Simulation summary

Calculations on the reaction O-[C5H13O2Si]* + RuCp2 → O-Ru(C5H5)* + [C5H13O2Si]C5H5 (RuCp2 = bis(cyclopentadienyl)ruthenium) at a full inhibitor layer of trimethoxy(propyl)silane (bound by Si(nPr)(OMe)3 + H* → SiC5H13O2* + CH4O; 2.8 per nm²), less one molecule per cell, on amorphous SiO2 with 4.1 OH per 100 Å² of surface (surface cell area 1.45 nm²) with ωB97M-V//r2SCAN+rVV10 (remark: not checked against measurements; one patch of a glass that a learned potential made; the separated products may be too high; the slab has a lower form) yield a reaction energy (from the separated reactants to the separated products) of 3.56 eV.
With PBE0-D3(BJ) on r2SCAN+rVV10 geometries, we obtain for the reaction P=O + H2O → P(OH)-OH of one molecule with one P=O bond in B/P co-doped amorphous silica (3 B and 2 P per 14 Si, Si28B6P4O75 supercell) (one site chosen for a low-lying TS, bond length 1.46 Å, attacked P neighbors: 4 O, double-bond O neighbors: 1 P) (remark: barely checked against measurements; the glass is a bond-switching model; other bonds change too; probably about 0.2 eV too low, to judge by coupled cluster on molecules; a higher saddle may lie on the way) a transition-state energy (relative to the free gas and the empty glass) of 0.48 eV and an activation barrier (from the molecule's lowest state beside the bond) of 0.55 eV.
Calculations on pseudomorphic Ag on clean ZrN(100) (2-ML overlayer) with r2SCAN+rVV10 yield a work function of 3.95 eV, a shortest distance from the first layer to substrate N of 2.34 Å, a Bader charge per atom of the first layer of -0.13 e, a magnitude of the top layer's Hirshfeld spin moment per atom of 0.00 μB and a top layer's d-band centre relative to the Fermi level of -4.36 eV.
Calculations on 2H-MoTe2 (P63/mmc) with Re on 4.17% of the Mo sites (5.4×10²⁰ cm⁻³) (bulk layered crystal, periodic array of neutral dopants, at the undoped r2SCAN+rVV10 lattice, site symmetry mm2, no spin-orbit coupling) with LAK on r2SCAN+rVV10 geometries (remark: not checked against measurements; another form is close in energy, and other methods may prefer it; other states lie between the host-like edges) yield a calculated gap between the doped cell's filled and empty bands (at the sampled k-points) of 0.470 eV.
With optB88-vdW//rev-vdW-DF2, we obtain for pentane-2,4-dionate on the Mo(110) surface (1.12 nm² cell, acac: acetylacetonate) (remark: not checked against measurements) a mean formation energy per adsorbate (0.9 per nm², against CH4(g), H2O(g) and H2(g)) of 2.09 eV, a mean formation energy per adsorbate (1.8 per nm², against CH4(g), H2O(g) and H2(g)) of 1.94 eV, a mean formation energy per adsorbate (2.7 per nm², against CH4(g), H2O(g) and H2(g)) of 2.33 eV and a mean formation energy per adsorbate (3.6 per nm², against CH4(g), H2O(g) and H2(g)) of 2.72 eV.
With r2SCAN, we obtain for Cu on Rh's site at the coherent twin boundary on (111) in Rh [Fm-3m, cubic] a Bader charge of Cu (on the site nearest the fault plane) of 0.23 e, a distance from Cu to its nearest atom (on the site nearest the fault plane) of 2.683 Å, a Bader charge of Cu (far from the fault) of 0.24 e, a distance from Cu to its nearest atom (far from the fault) of 2.678 Å and a relaxation volume (far from the fault) of -1.6 Å³.
Calculations on a surface Al atom (bonded to 6 Al, and to N of the adsorbate; 0.5 Å above the adsorbate-free surface's top heavy atom) beside the adsorbed product of the step Hf(NMe2)4 → Hf(NMe2)3* + NMe2* on clean Al(111) (surface coverage 0.91 nm⁻²) with r2SCAN ΔSCF on r2SCAN+rVV10 geometries (remark: its lab check passed, but had no case like this; the product may have lower forms) yield a core-level Al 2p3/2 binding energy (from the Fermi level, calibrated to one measured line) of 73.03 eV, a core-level Al 2p3/2 binding-energy shift (relative to the substrate's own line) of 0.38 eV, an initial-state part of the Al 2p3/2 shift (relative to the substrate's own line) of 0.35 eV and a final-state (screening) part of the Al 2p3/2 shift (relative to the substrate's own line) of 0.03 eV.
Calculations on the model's only O atom bonded to two Zr and one Ti in the orthorhombic Hf0.5Zr0.5O2 in a stack of orthorhombic Hf0.5Zr0.5O2 sandwiched between two TiN(111) electrodes with 5.6 extra O/nm² with PBEsol on r2SCAN geometries (remark: atoms' shifts narrowly missed their lab check; one small model of the interface; the oxide has a head-to-head domain wall; the shift's zero is unsure by a few tenths of an eV) yield an initial-state O 1s binding-energy shift (relative to the mean line 3 to 5.5 Å from the metal in the orthorhombic Hf0.5Zr0.5O2) of -1.01 eV.
With r2SCAN+rVV10, we obtain for the reaction Hf(NMe2)4 → C8H23HfN4* + H* (by C-H scission; Hf(NMe2)4 = tetrakis(dimethylamido)hafnium) at a full inhibitor layer of diethyl sulfide (bound by Et2S → C2H5S* + C2H5*; 2.5 per nm²) on clean Ru(0001) (surface cell area 1.57 nm²) (remark: not checked against measurements; the inhibitors move aside, over an unknown barrier) a transition-state energy (relative to the separated reactants) of 0.22 eV, an activation barrier (from the adsorbed state) of 1.11 eV, a shift of the transition-state energy by the inhibitor (inhibited less uninhibited surface, each at its best site) of 3.80 eV and a reaction energy (from the separated reactants to the adsorbed products) of -0.44 eV.
Calculations on (tert-butylimido)tris(dimethylamido)tantalum adsorbed on a full inhibitor layer of butanethiol (bound by BuSH → C4H9* + S* + ½ H2; 2.7 per nm²) on clean W(110) (surface cell area 1.48 nm²) with transition-state theory on r2SCAN+rVV10 (remark: not checked against measurements; with estimated vibrations) yield a Arrhenius activation energy of molecular desorption (250 °C) of 0.81 eV, a log10 of the prefactor of molecular desorption in s⁻¹ (250 °C) of 19.8, a log10 of the rate constant of molecular desorption in s⁻¹ (150 °C) of 10.2 and a log10 of the rate constant of molecular desorption in s⁻¹ (250 °C) of 12.0.
Calculations on Ga on Si's site in zinc-blende GeSi [F-43m] (in the growth that favours it most, with chemical potentials relative to the elements of 0 eV for Ga and 0 eV for Si) with r2SCAN with HSE06 band edges (remark: not checked against measurements) yield a formation energy with Fermi level at valence band top (charge -1) of 0.56 eV and a formation energy with Fermi level in mid gap of 0.01 eV.
Calculations on a substitutional Sb impurity at the Cd site in cubic CdS [F-43m, cubic] with DD-RSH-CAM yield a distance from the Sb atom to its nearest neighbour, S (charge +3) of 2.36 Å, a displacement of the Sb atom from the lattice site (charge +3) of 0.01 Å, a distance from the Sb atom to its nearest neighbour, S (charge +2) of 2.48 Å, a displacement of the Sb atom from the lattice site (charge +2) of 0.05 Å, a distance from the Sb atom to its nearest neighbour, S (charge +1) of 2.54 Å and a displacement of the Sb atom from the lattice site (charge +1) of 0.20 Å.
Calculations on the gas-phase reaction Al(N(CH3)2)2Cp → AlH(N(CH3)2)Cp + CH3NCH2 with ωB97M(2)//PBE0-D3(BJ) (remark: the same calculation in ωB97M-V missed its lab check on main-group barriers) yield an activation enthalpy at 298 K (one step) of 180.0 kJ/mol.
Calculations on a free-standing (-101) slab of monoclinic (P21/c) Hf0.5Zr0.5O2 with 8 cation layers (hafnium planes alternating with zirconium planes, each surface carrying 3 NH in place of 3 O per 35 Å² cell) with PBEsol on r2SCAN+rVV10 geometries (remark: not checked against measurements) yield a surface energy (mean of both faces, relative to the crystal and free NH3 and H2O at 0 K) of 2.6 J/m2, an energy relative to the bulk monoclinic (P21/c) phase and free NH3 and H2O at 0 K of 720.4 meV per cation and an energy change from the bare film (per O replaced by NH, taking up NH3 and giving off H2O, negative if favorable) of 0.898 eV.
Calculations on the reaction Me-amd* → CH3CNCH3* + CH3N* on Ru/Si-terminated CsCl-type RuSi(110) (Me-amd: N,N'-dimethylacetamidinate) with RPBE//rev-vdW-DF2 yield an activation barrier from the adsorbed reactant of 1.72 eV.
With LAK on r2SCAN geometries, we obtain for an O atom (bonded to 2 In and 2 Zn; 3.27 Å from the defect) at an O vacancy (charge +2; the missing O was bonded to 2 In, 1 Ga and 1 Zn; nearest metals Ga at 2.1 Å, In at 2.4 Å, Zn at 2.6 Å, In at 2.8 Å and Zn at 3.2 Å) in amorphous InGaZnO4 (remark: such values missed their lab check; a learned potential made the glass; includes a lasting rearrangement of the glass) a quadrupole coupling C_Q of ¹⁷O of 2.09 MHz.
Calculations on gaseous PtS (name: platinum monosulfide) with CCSD(T)//ωB97X-D3(BJ) (remark: not checked against measurements) yield a vertical ionization energy of 9.33 eV and an adiabatic ionization energy of 9.33 eV.
With a collision-limit estimate on ωB97M-V//PBE0-D3(BJ), we obtain for the gas-phase reaction AlMe3 → AlMe2 + Me (remark: not checked against measurements) a log10 of an upper bound on the high-pressure rate constant in s⁻¹ (200 °C) of -21.3, a log10 of an upper bound on the high-pressure rate constant in s⁻¹ (300 °C) of -14.4 and a log10 of an upper bound on the high-pressure rate constant in s⁻¹ (400 °C) of -9.6.
Calculations on the gas-phase ion-pair formation e⁻ + SeHEt → SeH⁻ + C2H5⁺ + e⁻ with ωB97M-V//ωB97X-D3(BJ) (remark: not checked against measurements) yield a thermochemical threshold energy at 0 K of 8.50 eV.
Calculations on Mg-doped monoclinic ZrO2 (P21/c) with Mg on 3.12% of cation sites and charge-compensating vacancies on 1.56% of O sites (polar-phase (111) in-plane lattice, ε_∥ = +2%, this phase in its lowest-energy epitaxial orientation, single quasirandom Zr31MgO63 supercell) with LDA (remark: not checked against measurements) yield an energy relative to the polar Pca21 film of -10.7 meV per formula unit.
With optB88-vdW//rev-vdW-DF2, we obtain for the reaction Al(CH3)2Cl* → Al(CH3)2* + Cl* on Al-terminated γ-TiAl(110) precovered with 8.8 Cl per nm² (supercell area of 1.37 nm²) (remark: the same calculation in rev-vdW-DF2 missed its lab check on clean surfaces' barriers; the surface itself rearranges; the layer rearranges into a lower form than its reference; an adsorbed state may be short-lived; the barrier may be far too high, as the path may not begin at the reactant's lowest pose; counts from the reactant's rearranged layer; the search may have missed a lower arrangement of the layer; may include a further rebuilding of the surface; the layer is metastable; getting through the layer probably has a higher barrier) an activation barrier from the adsorbed reactant of 1.41 eV.
With r2SCAN, we obtain for a substitutional C impurity at the N site in 2H-AlN (ground-state configuration in each charge state) (remark: not checked against measurements) a relaxation volume (charge -1, Fermi level at the valence band top) of 4.3 Å³, a relaxation volume (charge -1, Fermi level at the conduction band bottom) of -2.4 Å³, a slope of the formation energy with tensile biaxial strain in the (001) plane (charge -1, Fermi level at the valence band top) of -198 meV/% and a slope of the formation energy with tensile strain under uniaxial stress along [100] (charge -1, Fermi level at the valence band top) of -71 meV/%.
With r2SCAN-D4/SMD//B3LYP-D4, we obtain for the reaction of OH⁻ with the SiGe oxide model cluster Si(OH)3-OGe(OH)3 in water that breaks the Si–O bond (3 additional explicit water molecules, 1 M etchant, associative mechanism) (remark: this method missed its lab check) a Gibbs energy of the reactant complex relative to the separated reactants (25 °C) of -36.8 kJ/mol, a Gibbs energy of the first transition state relative to the separated reactants (Si-O forms and H transfer, 25 °C) of 11.9 kJ/mol, a Gibbs energy of the intermediate relative to the separated reactants (adduct, 25 °C) of -8.7 kJ/mol, a Gibbs energy of the second transition state relative to the separated reactants (Si-O breaks, 25 °C) of 12.2 kJ/mol and a Gibbs energy of the product complex relative to the separated reactants (25 °C) of -30.0 kJ/mol.
Calculations on antisite Al on the Ni sublattice in B2 NiAl with PBEsol (remark: not checked against measurements) yield a change in formation energy at a hydrostatic volume change of -1.5% of 112 meV, a change in formation energy at a hydrostatic volume change of +1.5% of -110 meV, a change in formation energy at -2% biaxial strain in the (001) plane of 91 meV, a change in formation energy at +2% biaxial strain in the (001) plane of -117 meV, a change in formation energy at -1% strain under uniaxial stress along [100] of 13 meV and a change in formation energy at +1% strain under uniaxial stress along [100] of -18 meV.
With HSE06, we obtain for a substitutional W impurity at the Hf site in monoclinic HfO2 [P21/c, monoclinic] (charge -2, spin 1, about C1 symmetry, nucleus: Hf with 7 O at 2.01 to 2.27 Å, 3.19 Å from the atom with the most spin) (remark: this charge is never the stable one) a net spin on the atom (in its Voronoi cell) of 0.001 electrons and a net s spin on the atom (in its PAW sphere) of 0.001 electrons.
Calculations on a free-standing 1.13 nm thick (110) film of cobalt silicide (CoSi2) [Fm-3m, cubic] (thickness: 6 atomic layers, top-side adsorbate: ordered O at 5 atoms/nm², temperature: 300 K, transport direction: [1-10]) with r2SCAN (remark: not checked against measurements) yield a ballistic conductance per width (Fermi level shifted by -0.2 eV) of 10.5 G₀/nm, a ballistic conductance per width (Fermi level shifted by -0.1 eV) of 9.50 G₀/nm, a ballistic conductance per width (Fermi level shifted by +0.1 eV) of 8.29 G₀/nm and a ballistic conductance per width (Fermi level shifted by +0.2 eV) of 8.91 G₀/nm.
With PBE0-D3(BJ)/SMD//B3LYP-D4, we obtain for the reaction SiH2(OH)-SiH2SiH3 + OH⁻ (Si-Si cleavage, aqueous, Si cluster model) (3 additional explicit water molecules, 1 M etchant, associative mechanism) (remark: this method missed its lab check; in ωB97M-V/SMD it lies below a neighboring minimum, so is no barrier from that side) a Gibbs energy of the second transition state relative to the separated reactants (Si-Si breaks, 25 °C) of 17.1 kJ/mol.
With dielectric-dependent range-separated hybrid r2SCAN, we obtain for Sn substitutional at the Se site of freestanding single-layer 1T-SnSe2 (remark: the same atoms are lower as another defect; such values missed their lab check) a transition level above valence band (+2/+1) of 0.63 eV, a transition level below conduction band (+2/+1) of 1.74 eV and a transition level relative to the vacuum level (+2/+1) of -6.42 eV.
With HSE06, we obtain for ZrO2:Si in the polar orthorhombic phase at 6.25% cation substitution, the dopants filling adjacent (010) cation planes in turn (fully relaxed Zr30Si2O64 supercell) (remark: not checked against measurements) a lattice constant a of 5.287 Å, a lattice constant b of 5.031 Å and a lattice constant c of 5.076 Å.
With transition-state theory on rev-vdW-DF2//r2SCAN+rVV10, we obtain for the reaction CHO2* → H* + CO2 at a full inhibitor layer of HCOOH (bound by HCOOH → CHO2* + ½ H2; 6.7 per nm²) on clean Cu(111) (surface cell area 1.48 nm²) (remark: r2SCAN+rVV10 missed its lab check on layers' densities and losses; a higher saddle may lie on the way; other bonds change too) a log10 of the net rate per site in s⁻¹, ignoring competing reactions (150 °C) of 5.1, a log10 of the net rate per site in s⁻¹, ignoring competing reactions (250 °C) of 6.8, a log10 of the net rate per site in s⁻¹, ignoring competing reactions (350 °C) of 7.9 and a log10 of the net rate per site in s⁻¹, ignoring competing reactions (450 °C) of 8.8.
With ωB97X-D3(BJ), we obtain for gaseous WFCl⁺ (quartet, cation of: chlorofluorotungsten) a Hirshfeld charge on the W atom of 0.98 e, a Hirshfeld charge on the F atom of -0.09 e, a Hirshfeld charge on the Cl atom of 0.11 e, a Hirshfeld spin population on the W atom of 2.96, a Hirshfeld spin population on the F atom of 0.03 and a Hirshfeld spin population on the Cl atom of 0.01.
Calculations on polar orthorhombic (Pca21) HfO2 with Sn on 6.25% of the cation sites ((111) film at -2% biaxial strain, one quasi-random Hf30Sn2O64 cell, single domain, axis 1 the long one and 3 along the polarization as counted from fluorite) with LDA (remark: not checked against measurements) yield an elastic constant C11 of 465 GPa, an elastic constant C22 of 429 GPa, an elastic constant C33 of 400 GPa, an elastic constant C23 of 149 GPa, an elastic constant C13 of 152 GPa and an elastic constant C12 of 200 GPa.